Computed values

* Sn2SeH2 (space group C2/m): rev-vdW-DF2 average electron effective mass 0.29 mₑ
* GaAl2NP2 (space group Imm2): PET-OMAD-S (machine-learned potential) (remark: without LO-TO splitting) ω_max(Γ) 683 1/cm